Simulation summary

A Cl atom (in Cl5Si2; bonded to Si, and to Hf of the surface; accepting an H bond from O) of the adsorbed product of the step O-H* + Si2Cl6 → O-Si(SiCl3)Cl2* + HCl (SiCl3 = trichlorosilyl) on hydroxylated monoclinic HfO2(001), with 7.6 bridging OH per nm² (coverage 0.95 per nm²) was studied in r2SCAN on r2SCAN+rVV10 geometries (remark: the product may have lower forms), where its ground-state Bader charge of Cl equals -0.73 e, its net Bader charge of the core-ionized chlorine atom, core-hole charge included equals -0.02 e and its adsorbate's uptake of Bader electrons in response to core ionisation (overstates the charge transfer) equals 0.19.